DFT results

At the ωB97X-D3(BJ) level, the gas-phase silylation Hf(N(CH3)2)3Cp + Si2H6 → Hf(N(CH3)2)2(SiH3)Cp + SiH3N(CH3)2 shows a length of the newly formed Hf–Si bond in the first product of 2.72 Å, a Mayer bond order of the first product's new hafnium–silicon bond of 0.91, a charge on Hf in the first product from Hirshfeld population analysis of 0.52 e, a length of the new silicon–nitrogen bond in the second reaction product of 1.72 Å, a Mayer bond order of the new Si-N bond in the second product of 1.11 and a Hirshfeld charge at the Si center of the second product of 0.34 e.